DFT results

MgLa2MnO6 [R-3, #148], Li_Mg, 1 in 4 by SOGGA → net spin moment of the cell 11 μB, largest spin moment on one atom 2.547 μB
CsK2RhO2 [I4/mmm], neutral K-on-Cs antisite, 30-atom cell by mTASK → net spin moment of the cell 10 μB, largest spin moment on one atom 1.417 μB